Simulation summary

crystal; space group; method; remark; ratio of the best direction's lattice thermal conductivity to the worst's at 300 K by the Boltzmann equation in r2SCAN+U; lattice thermal conductivity in r2SCAN+U at 300 K in the worst direction [W/(m K)]; mean lattice thermal conductivity at 300 K by the Boltzmann equation in r2SCAN+U [W/(m K)]
hexagonal MoBO3; P6_322; Boltzmann equation in r²SCAN+U; without scattering by spins; 1.11; 26.9; 27.89